formula, space group, case, functional, remark, result
Al5Bi3Se3, Pmm2, -, LDA, -, ΔEf -0.27 eV atom⁻¹
Be2 Ge2 P3 Sb1, C2, -, TASK, -, conduction-band effective mass 0.39 mₑ
Mo1 S5 Se3 W3, P3m1, -, r2SCAN+D3(BJ), -, theoretical E_gap 0.75 eV
Ba2 Rh1, P3̄m1, on the lattice of Ba2Au, PBEsol, -, "N(E) within ~0.2 eV of EF 0.765 states/eV per atom; ⟨vF⟩ 3.931 10⁵ m/s; direction-averaged Drude plasma frequency 2.750 eV; Drude plasma frequency for light polarized in the basal plane 2.778 eV; Drude plasma energy ħω_p along the c axis 2.692 eV; bulk resistivity × MFP, directional mean 27.35 10⁻¹⁶ Ω m²"
Cd3 Pb1 Se3 Te1, Pmm2, -, optPBE-vdW, -, theoretical E_gap 1.23 eV
Cs1 Na2 Nb1 O4, I4̄2m, -2% biaxial strain in the (001) plane, PET-OMAD-S (machine-learned potential), -, frequency of the lowest Γ-point optical mode (negative values denote imaginary frequencies) 83.94 cm-1
Ga2Te5, I4/m, +2.25% uniaxial strain along [100], PBEsol, -, frequency of the lowest Γ-point optical mode (negative values denote imaginary frequencies) 59.49 cm-1
Br5 Ca1 Cl1 Cr1, P1, -, HSE06, -, magnetic moment 0.25 μB/atom
Cs3 Na1 Te1, Pm3̄m, -, SOGGA, -, compression modulus 7 GPa
stannite Cu₂HgSnSe₄, I4̄2m, -, r2SCAN, -, ΔEf -0.33 eV atom⁻¹
TiRuNiAl, F-43m, on the lattice of HfRuNiAl, PET-OMat-S (machine-learned potential), without LO-TO splitting, maximum zone-center phonon frequency (no LO-TO splitting) 261 cm-1
Co1 Rh1 Ta2, P4/mmm, -, HSE06, without LO-TO splitting, maximum zone-center phonon frequency (no LO-TO splitting) 205 cm-1